- cubic perovskite PbSnO3 [Pm-3m]: DFT-PBEsol electron effective mass 0.25 m_0